amorphous InGaZnO4 bearing OH, reconstructed and then loaded with 5.2 HF per square nanometre, recoil ejection of F from the surface, momentum imparted along the outward normal to F lying 0.69 Å below the uppermost atom and held to the surface by 1 F-Zn bond, 1.16 nm² surface cell at 0 K by PBEsol on r²SCAN geometries (remark: not checked against measurements; a learned potential made the glass) -> E_removal (neutral F to infinite separation, unrelaxed) 6.06 eV